Calculated properties

At the ωB97M-V/C-PCM//B3LYP-D4 level, the aqueous oxidation of the Si-Si bond of Si(OH)-Si across the dimer of a nine-atom cage cut from Si(100) and capped with H (a cluster model of silicon) by H2O2 (1 M etchant, +3 explicit H2O, multi-step oxidation) (remark: this method missed its lab check) shows a ΔG‡ at 25 °C (maximum rise in G from the reactants or any prior minimum) of 96.3 kJ/mol and a log10 of the per-bond transition state theory rate in s⁻¹ at 25 °C in 1 M etchant of -4.1.
According to PBE0-D3(BJ)/SMD//B3LYP-D4, Si–Ge bond cleavage in SiH$_{2}$(OH)-Ge(SiH$_{3}$)$_{3}$ (a cluster model of SiGe) by HF$_{2}$⁻ in aqueous solution (3 additional explicit H₂O, etchant at 1 mol L⁻¹, associative reaction path) (remark: this method missed its lab check; rough, as its top isn't a saddle; ωB97M-V's barriers for Ge and SiGe are far above those from measured etch rates) has a ΔG‡ at 25 °C (maximum rise in G from the reactants or any prior minimum) of 67.9 kJ/mol and a log10 of the per-bond transition state theory rate in s⁻¹ at 25 °C in 1 M etchant of 0.9.
According to DLPNO-CCSD(T)/CBS//B3LYP-D4 plus ωB97M-V/SMD solvation, the breaking of the Si-C bond in a cluster model of SiC or SiCO, Si(CH$_{2}$SiH$_{3}$)(OH)$_{2}$-CH$_{2}$SiH$_{3}$, by H2O in the aqueous phase (in pure water, 3 extra waters treated explicitly, associative pathway other than the most favorable one found) (remark: this method missed its lab check) has a ΔG‡ at 25 °C (maximum rise in G from the reactants or any prior minimum) of 199.9 kJ/mol.
At the ωB97M-V/C-PCM//B3LYP-D4 level, the aqueous cleavage of the Si-O bond of Si(OH)3-OCH3 (a cluster model of deposited SiO2) by OH⁻ (3 additional explicit H₂O, etchant at 1 mol L⁻¹, associative reaction path) (remark: this method missed its lab check) shows a ΔG‡ at 25 °C (maximum rise in G from the reactants or any prior minimum) of 46.2 kJ/mol and a log10 of the per-bond transition state theory rate in s⁻¹ at 25 °C in 1 M etchant of 4.7.